First-principles data

α-cristobalite SiO2(101) with 2.4 OSiMe3 and 2.4 OH per nm², band of the symmetric Si-C stretch of CH3 bonded to Si (mixed with the symmetric Si-O stretch of O bonded to two Si; 4 modes per cell), 1.6 nm² cell by GGA-PBEsol (remark: not checked against measurements; one of several forms of this termination; less sure, as it couples to atoms that were held; rough, from few k-points) → I$_{IR}$ per cell (in-plane, x + y) 15 km/mol
β-Si$_3$N$_4$(0001) covered with NH$_2$ (6.0 nm⁻²) and NH (6.0 nm⁻²), band of the antisymmetric N-H stretch of weakly hydrogen-bonded NH2 bonded to Hf and Si (the higher in wavenumber of 2 such; one mode per cell) at the reacting site after the step N-H* + N-Hf(NH2)3* → (N)2Hf(NH2)2* + NH3 (earlier: HfCl4 binds at N-H and loses Cl as HCl, then NH3 replaces the grafted group's Cl with NH2, releasing HCl (three times)), 1.5 nm² cell by rev-vdW-DF2 (remark: not checked against measurements; the product may have lower forms) → surface-normal component of the infrared intensity per cell 2.1 km/mol
otherwise H-covered Si(110), band of the Si-H stretch of SiH bonded to Ge and two Si (one mode per cell) beside the reacting site before the step GeH4(g) → GeH3* + H* (at two bonded surface atoms (bare Ge and bare Ge)), 1.3 nm² cell by GGA-PBEsol (remark: not checked against measurements; rough, from few k-points) → I$_{IR}$ per cell (in-plane, x + y) 60 km/mol
hydroxylated m-HfO$_2$($\bar{1}$11) with 2.3 terminal and 2.3 bridging OH groups per nm², band of the O-H stretch of hydrogen-bonded OH bonded to two Hf (2 modes per cell) at the reacting site before the step O-H* + Si2Cl6 → O-Si(SiCl3)Cl2* + HCl (SiCl3 = trichlorosilyl), 1.3 nm² cell by r2SCAN+rVV10 (remark: not checked against measurements) → surface-normal component of the infrared intensity per cell 75 km/mol